r²SCAN run on Li₃AuC₄ (R32, rhombohedral) finished: E_f = 0.14 eV/atom
r²SCAN+U run on NaLa₃V₄O₁₂ (P1, triclinic) finished: E_f = -3.06 eV/atom
GGA-PBE run on CsTaTe₃ (Pna2₁, orthorhombic) finished: E_f = -0.62 eV/atom
r²SCAN run on Cu₂ZrCl₆ (C2/m, monoclinic) finished: E_f = -1.44 eV/atom